Computed values

| compound | space group | method | electron effective mass [electron masses] |
|---|---|---|---|
| As1 Ca2 F1 | P-3m1, no. 164 | GLLB-SC | 0.34 |